Compound	Case	Theory	Remark	Shortest bond length Al-Ru [Å]	Longest bond length Al-Ru [Å]	Shortest bond length Al-Al [Å]	Longest bond length Al-Al [Å]	Bond length Al-F (to the adsorbate) [Å]
clean RuAl(110)	surface Al atom (bonded to 6 Ru and 2 Al, and to F of the adsorbate; level with the adsorbate-free surface's top heavy atom; one of 2 alike) beside reacted MoF6 (split into F5Mo (on Al and Ru) and F (on Al and Ru)), coverage 1.00 per nm²	r²SCAN+rVV10	other products may be lower	2.54	2.73	2.89	2.92	1.84